| crystal | case | functional | remark | result |
|---|---|---|---|---|
| gas-phase reaction CHCOH → CHCO + H | - | ωB97M(2)//PBE0-D3(BJ) | - | enthalpy of reaction at 298 K 298.5 kJ mol⁻¹ |
| gas-phase reaction InMe2(iBu) → InHMe2 + Me2C=CH2 | - | ωB97M-V//PBE0-D3(BJ) | not checked against measurements | enthalpy of reaction at 298 K 83.7 kJ mol⁻¹; reaction free energy at 298 K and 1 bar 36 kJ mol⁻¹; reaction free energy at 500 K and 1 bar 0.0 kJ mol⁻¹; reaction free energy at 700 K and 1 bar -35 kJ mol⁻¹ |
| gas-phase formation of Ga(C2H5)2(HCOO) and C2H6 from Ga(C2H5)3 and HCOOH by protonolysis | - | r2SCAN-D4//ωB97X-D3(BJ) | - | ΔH_rxn at 298 K -172.8 kJ mol⁻¹ |
| gas-phase reaction RuCpEt(CO)2 + NH3 → RuEt(NH2)(CO)2 + CpH | - | CCSD(T)//PBE0-D3(BJ) | not checked against measurements | enthalpy of reaction at 298 K 210.8 kJ mol⁻¹ |
| gas-phase reaction HfI4 + Si(NH2)(OSiH3)3 → Hf(NH2)I3 + SiI(OSiH3)3 | second reactant: a molecular model of an amino group on oxide; surface modeled: silicon oxynitride | CCSD(T)//ωB97X-D3(BJ) | not checked against measurements; the pair has a much lower bound form, so the molecule may stay on the site instead | ΔH_rxn at 298 K 53.3 kJ mol⁻¹ |
| gas-phase activation of H2O by Rh(acac) to give the oxidative addition product RhH(acac)(OH) | acac: acetylacetonate | ωB97M-V//ωB97X-D3(BJ) | this method missed its lab check on transition metals' reaction enthalpies; a ground state's spin is unsure | ΔH_rxn at 298 K -55.6 kJ mol⁻¹; Gibbs free energy change for the reaction at 100 °C and 1 bar 3.1 kJ mol⁻¹; Gibbs free energy change for the reaction at 200 °C and 1 bar 18.9 kJ mol⁻¹; Gibbs free energy change for the reaction at 300 °C and 1 bar 34.6 kJ mol⁻¹; Gibbs free energy change for the reaction at 400 °C and 1 bar 50.1 kJ mol⁻¹ |
| ligand redistribution Ga(CH3)3(g) + Si2H6(g) → GaH(CH3)2(g) + CH3SiH2SiH3(g) | - | r2SCAN-D4//ωB97X-D3(BJ) | not checked against measurements | ΔH_rxn at 298 K -7.4 kJ mol⁻¹ |
| the gas-phase reaction Pb(NEt2)4 → PbH(NEt2)3 + EtN=CHMe | - | ωB97M(2)//PBE0-D3(BJ) | not checked against measurements | enthalpy of reaction at 298 K 60.4 kJ mol⁻¹ |
| Ir(acac)(CO) + H2 → IrH2(acac)(CO) (oxidative addition, gas phase) | acac: acetylacetonate | PW6B95-D3(BJ)//ωB97X-D3(BJ) | the same calculation in ωB97M-V missed its lab check on transition metals' reaction enthalpies | ΔH_rxn at 298 K -180.3 kJ mol⁻¹ |
| gas-phase reaction WO2F → WO2 + F | - | ωB97M(2)//PBE0-D3(BJ) | - | enthalpy of reaction at 298 K 594.9 kJ mol⁻¹ |
| the gas-phase abstraction Ga(CH3)3 + H → Ga(CH2)(CH3)2 + H2 | - | r2SCAN-D4//ωB97X-D3(BJ) | - | ΔH_rxn at 298 K -31.0 kJ mol⁻¹ |
| gas-phase formation of GeH3I and H2 from GeH4 and HI by protonolysis | - | r2SCAN-D4//ωB97X-D3(BJ) | - | ΔH_rxn at 298 K -65.6 kJ mol⁻¹ |
| gas-phase reaction La(iPr)3 → LaH(iPr)2 + propene | - | r2SCAN-D4//PBE0-D3(BJ) | not checked against measurements | enthalpy of reaction at 298 K 117.4 kJ mol⁻¹ |
| the gas-phase reaction SnH3(OiPr) → SnH3(OH) + propene | - | ωB97M(2)//PBE0-D3(BJ) | not checked against measurements | enthalpy of reaction at 298 K 61.6 kJ mol⁻¹ |
| Cl + Al(CH3)2Cl → HCl + Al(CH2)(CH3)Cl (abstraction, gas phase) | - | PBE0-D3(BJ)//ωB97X-D3(BJ) | - | ΔH_rxn at 298 K -20.5 kJ mol⁻¹ |
| the gas-phase reaction NiCl2 → NiCl + Cl | - | PBE0-D3(BJ) | - | enthalpy of reaction at 298 K 375.1 kJ mol⁻¹; entropy change on reaction at a temperature of 298 K and a pressure of 1 bar 123 J/(mol K) |
| gas-phase ligand exchange Ir(CH2CHCHCH2)Cp + AlH3 → IrH(CH2CHCHCH2) + AlH2Cp | - | CCSD(T)//ωB97X-D3(BJ) | not checked against measurements | ΔH_rxn at 298 K 184.5 kJ mol⁻¹ |
| gas-phase reaction Te(OiPr)2 → Te(OH)(OiPr) + propene | - | ωB97M-V//PBE0-D3(BJ) | not checked against measurements | enthalpy of reaction at 298 K 69.5 kJ mol⁻¹; reaction free energy at 298 K and 1 bar 12 kJ mol⁻¹; reaction free energy at 500 K and 1 bar -28 kJ mol⁻¹; reaction free energy at 700 K and 1 bar -69 kJ mol⁻¹ |
| gas-phase abstraction MoH2Cp2 + NH2 → MoHCp2 + NH3 | - | PBE0-D3(BJ)//ωB97X-D3(BJ) | the same calculation in ωB97M-V missed its lab check on transition metals' reaction enthalpies | ΔH_rxn at 298 K -163.5 kJ mol⁻¹ |
| the gas-phase abstraction SiHCl3 + CH3 → SiHCl2 + CH3Cl | - | PW6B95-D3(BJ)//ωB97X-D3(BJ) | - | ΔH_rxn at 298 K 101.8 kJ mol⁻¹ |
| abstraction SiH4(g) + OH(g) → SiH3(g) + H2O(g) | - | r2SCAN-D4//ωB97X-D3(BJ) | - | ΔH_rxn at 298 K -111.2 kJ mol⁻¹ |
| the gas-phase reaction SiH3(NiPr2) + H2O → SiH3(OH) + HNiPr2 | - | ωB97M-V//PBE0-D3(BJ) | not checked against measurements | enthalpy of reaction at 298 K -44.2 kJ mol⁻¹; reaction free energy at 298 K and 1 bar -51 kJ mol⁻¹; reaction free energy at 500 K and 1 bar -56 kJ mol⁻¹; reaction free energy at 700 K and 1 bar -61 kJ mol⁻¹ |
| gas-phase reaction CH3C(CH2)NC(CH3)NC(CH3)CH3 → CH3C(CH2)NCNC(CH3)CH3 + CH3 | - | r2SCAN-D4//PBE0-D3(BJ) | not checked against measurements | enthalpy of reaction at 298 K 292.6 kJ mol⁻¹ |
| gas-phase reaction CH3CH2SH + Si(CH3)(OSiH3)3 → CH4 + Si(OSiH3)3(SCH2CH3) | second reactant: a molecular model of a methyl; surface modeled: a low-k organosilicate | PW6B95-D3(BJ)//ωB97X-D3(BJ) | not checked against measurements | ΔH_rxn at 298 K -56.2 kJ mol⁻¹ |